DFT results

| formula | case | theory | remark | O 1s binding energy shift in the initial-state approximation, relative to the O mean in the pristine film [eV] | O 1s binding energy shift in the initial-state approximation, relative to the same atom without the defect [eV] |
|---|---|---|---|---|---|
| amorphous InGaZnO4 | O atom (bonded to 1 In, 1 Ga and 2 Zn; 2.68 Å from the defect) at interstitial H (charge -1; as H on metal; nearest metals Zn at 1.7 Å, In at 1.9 Å, Zn at 2.4 Å, In at 3.1 Å and Ga at 3.5 Å) | r2SCAN meta-GGA | not checked against measurements; a learned potential made the glass; usually not the lowest form at this charge; without the cell's charged background, about 0.2 eV higher per unit of positive charge; with the core hole its sign may differ | -0.29 | -0.30 |